First-principles data

* sphalerite zinc telluride, tellurium monovacancy, in its lowest form at each charge: hybrid DFT (HSE06) (remark: not checked against measurements) isotropic principal value of the elastic dipole (positive if it expands the crystal) (charge +2, Fermi level at the valence band top) 9.4 eV
* zinc-blende InP (F-43m), interstitial Ga, in the lowest form on its migration path: DFT-PBEsol (remark: the same calculation in r2SCAN missed its lab check) isotropic principal value of the elastic dipole (positive if it expands the crystal) (charge +3, Fermi level at the valence band top) 10.9 eV